DFT results

r2SCAN on HSE06 geometries gives the Ga_Mg–Ti_Mg complex in periclase (MgO) (charge 0, spin 1/2, about C2v symmetry, nucleus: O with 4 Mg at 1.90 to 2.15 Å and 1 Ti at 2.05 Å, 2.05 Å from the atom with the most spin, mean of 2 alike) (remark: this charge is never the stable one) a ¹⁷O nuclear quadrupole coupling e²Qq/h of 2.94 MHz and a ∫(ρ↑ − ρ↓) dV over the atom's Voronoi cell of 0.007 electrons.

r2SCAN on HSE06 geometries predicts that Na on Al's site in α-Al2O3 (R-3c) (charge 0, spin 1, about C1 symmetry, nucleus: O with 4 Al at 1.87 to 2.03 Å, 2.18 Å from the atom with the most spin) has a ¹⁷O nuclear quadrupole coupling e²Qq/h of -4.56 MHz and a ∫(ρ↑ − ρ↓) dV over the atom's Voronoi cell of 0.266 electrons.

r2SCAN on HSE06 geometries gives Tc on Ga's site in InGaZnO4 (P2/m) (Ga and Zn ordered in rows, charge +1, spin 3/2, about Cs symmetry, nucleus: O with 1 Ga at 1.87 Å, 1 Tc at 1.96 Å and 1 Zn at 2.05 Å, 1.96 Å from the atom with the most spin, mean of 2 alike) a ¹⁷O nuclear quadrupole coupling e²Qq/h of 4.94 MHz and a ∫(ρ↑ − ρ↓) dV over the atom's Voronoi cell of 0.138 electrons.

r2SCAN on HSE06 geometries predicts that N on O's site next to Ti on Hf's site in monoclinic HfO2 (P21/c) (charge 0, spin 1/2, on the O site with 3 Hf at a mean 2.08 Å, about C1 symmetry, nucleus: O with 3 Hf at 2.04 to 2.14 Å, 2.8 Å from the atom with the most spin) (remark: this charge is never the stable one) has a ¹⁷O nuclear quadrupole coupling e²Qq/h of -0.50 MHz and a ∫(ρ↑ − ρ↓) dV over the atom's Voronoi cell of 0.028 electrons.

r2SCAN on HSE06 geometries gives the point defect Ir_Ti in antiferrodistortive SrTiO3 (charge +2, spin 3/2, about C1 symmetry, nucleus: O with 2 Ti at 1.87 to 2.05 Å and 2 Sr at 2.67 to 2.69 Å, 4.28 Å from the atom with the most spin, mean of 2 alike) (remark: some of the distortion may be the host's own) a ¹⁷O nuclear quadrupole coupling e²Qq/h of -0.82 MHz and a ∫(ρ↑ − ρ↓) dV over the atom's Voronoi cell of 0.012 electrons.

r2SCAN on HSE06 geometries predicts that the F_O–Sc_Zr complex in baddeleyite (ZrO2) (charge +1, spin 1/2, on the O site with 3 Zr at a mean 2.09 Å, about C1 symmetry, nucleus: O with 3 Zr at 2.06 to 2.15 Å, 2.72 Å from the atom with the most spin) has a ¹⁷O nuclear quadrupole coupling e²Qq/h of 1.00 MHz and a ∫(ρ↑ − ρ↓) dV over the atom's Voronoi cell of 0.063 electrons.

r2SCAN on HSE06 geometries gives the point defect Zn_Ti in rutile (TiO2) (charge -1, spin 1/2, about Cs symmetry, nucleus: O with 3 Ti at 1.93 to 1.98 Å, 2.68 Å from the atom with the most spin, mean of 2 alike) (remark: this charge is never the stable one) a ¹⁷O nuclear quadrupole coupling e²Qq/h of 1.40 MHz and a ∫(ρ↑ − ρ↓) dV over the atom's Voronoi cell of 0.031 electrons.

HSE gives the point defect La_Zr in zircon-type ZrSiO4 (charge +1, spin 1, about C1 symmetry, nucleus: O with 1 Si at 1.66 Å and 2 Zr at 2.23 to 2.29 Å, 5.67 Å from the atom with the most spin) (remark: the defect's images may have set the spin's place; the sign means little, as η is near 1) a ¹⁷O nuclear quadrupole coupling e²Qq/h of -4.50 MHz and an EFG asymmetry parameter η of 0.96.

PBEsol on HSE06 geometries predicts that the S_O–O_i complex in quartz (SiO2) (P3_221, No. 154) (charge -1, spin 1/2, about C1 symmetry, nucleus: O with 2 Si at 1.59 to 1.77 Å, part of the defect, 2.4 Å from the atom with the most spin) (remark: this charge is never the stable one; the sign means little, as η is near 1) has a ¹⁷O nuclear quadrupole coupling e²Qq/h of 4.16 MHz.

r2SCAN on HSE06 geometries predicts that the point defect Cd_Sn in rutile SnO2 (charge -1, spin 1/2, about C2h symmetry, nucleus: O with 2 Sn at 2.01 Å and 1 Cd at 2.16 Å, 3.05 Å from the atom with the most spin, mean of 2 alike) has a ¹⁷O nuclear quadrupole coupling e²Qq/h of 6.56 MHz and a ∫(ρ↑ − ρ↓) dV over the atom's Voronoi cell of 0.083 electrons.

HSE gives the W_Hf–Y_Zr complex in ordered Hf0.5Zr0.5O2 (Pc, No. 7) (polar orthorhombic phase, Hf and Zr in alternate (001) planes, charge -1, spin 1, about C1 symmetry, nucleus: O with 1 W at 2.10 Å, 2 Zr at 2.15 to 2.30 Å and 1 Hf at 2.22 Å, 2.1 Å from the atom with the most spin) (remark: the sign means little, as η is near 1) a ¹⁷O nuclear quadrupole coupling e²Qq/h of -1.50 MHz and an EFG asymmetry parameter η of 0.99.

r2SCAN on HSE06 geometries gives the Ge_Y–H_i complex in cubic Y2O3 (charge +1, spin 1/2, on the Y site with 6 O at a mean 2.28 Å, about C1 symmetry, nucleus: O with 1 Ge at 1.85 Å and 3 Y at 2.33 to 2.54 Å, 1.85 Å from the atom with the most spin) (remark: this charge is never the stable one) a ¹⁷O nuclear quadrupole coupling e²Qq/h of -4.80 MHz and a ∫(ρ↑ − ρ↓) dV over the atom's Voronoi cell of 0.121 electrons.

HSE predicts that the P_Si–Va_Si complex in tetragonal HfSiO4 (I4_1/amd, No. 141) (charge 0, spin 1/2, about C1 symmetry, nucleus: O with 1 Si at 1.63 Å and 2 Hf at 2.13 to 2.23 Å, 2.66 Å from the atom with the most spin) (remark: the sign means little, as η is near 1) has a ¹⁷O nuclear quadrupole coupling e²Qq/h of -2.59 MHz and an EFG asymmetry parameter η of 0.94.

r2SCAN on HSE06 geometries gives Al on Ga's site next to Zn on Ga's site in β-Ga2O3 (C2/m) (charge 0, spin 1/2, on the Ga site with 4 O at a mean 1.84 Å and the Ga site with 6 O at a mean 2.00 Å, about C1 symmetry, nucleus: O with 3 Ga at 1.86 to 2.00 Å, 2.45 Å from the atom with the most spin) a ¹⁷O nuclear quadrupole coupling e²Qq/h of 1.76 MHz and a ∫(ρ↑ − ρ↓) dV over the atom's Voronoi cell of 0.210 electrons.

DD-PBE0 on HSE06 geometries predicts that the Cu_Zn–S_O complex in wurtzite ZnO (charge 0, spin 1/2, about Cs symmetry, nucleus: O with 4 Zn at 1.97 to 1.98 Å, 5.4 Å from the atom with the most spin) (remark: the sign means little, as η is near 1) has a ¹⁷O nuclear quadrupole coupling e²Qq/h of -0.46 MHz.

r2SCAN on HSE06 geometries predicts that the point defect Ge_La in A-type La2O3 (charge -2, spin 1/2, about C1 symmetry, nucleus: O with 5 La at 2.39 to 2.81 Å, 3.43 Å from the atom with the most spin) (remark: this charge is never the stable one) has a ¹⁷O nuclear quadrupole coupling e²Qq/h of 1.43 MHz and a ∫(ρ↑ − ρ↓) dV over the atom's Voronoi cell of 0.025 electrons.

r2SCAN on HSE06 geometries predicts that the point defect Cu_Ge in rutile GeO2 (charge -2, spin 1/2, about C2h symmetry, nucleus: O with 2 Ge at 1.82 to 1.83 Å and 1 Cu at 1.95 Å, 1.95 Å from the atom with the most spin, mean of 2 alike) has a ¹⁷O nuclear quadrupole coupling e²Qq/h of 7.42 MHz and a ∫(ρ↑ − ρ↓) dV over the atom's Voronoi cell of 0.076 electrons.